[rev-vdW-DF2] Sn₂Ta₂SSe₇ [P3m1]: E_form = -0.55 eV/atom
[DFT-r2SCAN] BaPd2AsSb [I4/mmm]: E_form = -0.87 eV/atom
[DFT-PBEsol] PdGe₂ [C2/m]: E_form = -0.26 eV/atom
[MACE-MPA-0 (machine-learned potential)] KAu₂P [I4̄2d] (remark: doubtful): E_form = -0.37 eV/atom
[r2SCAN+SOC] ordered Ta₀.₅Nb₀.₅Au₄ [P4/m] (remark: doubtful: it includes the strain energy of another functional's geometry): E_form = -0.03 eV/atom
[DFT-HSE06] Al5Ga3P6Sb2 [Cm] (remark: doubtful: it includes the strain energy of another functional's geometry): E_form = -0.48 eV/atom
[PET-OMat-S (machine-learned potential)] HgMg3S4 [R3m]: E_form = -1.09 eV/atom
[RPA@r2SCAN] CClP [I4mm]: E_form = 0.69 eV/atom
[PET-OMat-S (machine-learned potential)] CoAl8 [I4/mmm]: E_form = -0.09 eV/atom
[PET-MAD-S 1.6 (machine-learned potential)] Hf₂Ta₃As₄ [Cm]: E_form = -0.66 eV/atom
[DFT-r2SCAN] CsYMnCl₆ [P3̄1m]: E_form = -2.17 eV/atom
[DFT-PBEsol] Ba2Ag2Te2Se [C2/m]: E_form = -1.07 eV/atom
[DFT (LDA)] Ag2IrI6 [R-3]: E_form = -0.55 eV/atom
[DFT-r2SCAN] Sc3NiCu2Al3 [P-62m]: E_form = -0.56 eV/atom
[MACE-MPA-0 (machine-learned potential)] Ni3AgIn2Bi [Cm]: E_form = 0.01 eV/atom
[SCAN] SrGeBr₆ [R3̄m] (remark: doubtful: it includes the strain energy of another functional's geometry): E_form = -1.28 eV/atom
[DFT-PBEsol] ordered Mg₀.₅Zn₀.₅Se [Aem2] (remark: doubtful: it relaxed to a cell whose proportions differ from the given one's by over 8%): E_form = -0.93 eV/atom
[DFT (LDA)] CaPd4O8 [R-3m] (remark: doubtful: it includes the strain energy of another functional's geometry): E_form = -1.08 eV/atom
[rev-vdW-DF2] Pd₂Cu₂Sn [C2/m] (remark: doubtful: it includes the strain energy of another functional's geometry): E_form = -0.25 eV/atom
[PET-OMAD-S (machine-learned potential)] LaPdP [P6₃/mmc]: E_form = -1.38 eV/atom
[PET-OMat-S (machine-learned potential)] Cu₃Ge (copper germanide) [I4/mmm]: E_form = 0.02 eV/atom
[MACE-MPA-0 (machine-learned potential)] Ru₄Ir₃RhCo₂ [C2]: E_form = 0.06 eV/atom
[PET-OMAD-S (machine-learned potential)] IrSn [Pm3̄m]: E_form = 0.07 eV/atom
[DFT-HSE06] Ca₂AlNS₂ [Cmc2₁]: E_form = -1.74 eV/atom
[PET-MAD-S 1.6+D3(BJ) (machine-learned potential)] RaSnH6 [R-3]: E_form = -0.02 eV/atom
[mBEEF] LaCu2Ga [R-3m]: E_form = -0.40 eV/atom
[PET-MAD-S 1.6 (machine-learned potential)] Ba₂MgHgAs₄ [I4̄m2]: E_form = -0.83 eV/atom
[DFT-PBEsol] Pt2AgCuAl6 [P3m1]: E_form = -0.53 eV/atom
[DFT-PBEsol] Cs₄RbKBi₂ [P6̄2m]: E_form = -0.39 eV/atom
[DFT-HSE06] AgCuIn [I4/mmm] (remark: doubtful: it includes the strain energy of another functional's geometry): E_form = 0.04 eV/atom
[MS-B86bl] SrLi2Pd [Cmcm] (remark: doubtful: it includes the strain energy of another functional's geometry): E_form = -0.29 eV/atom
[rSCAN] Hf₃Zr₂WN₆ [P3m1] (remark: doubtful: it includes the strain energy of another functional's geometry): E_form = -1.60 eV/atom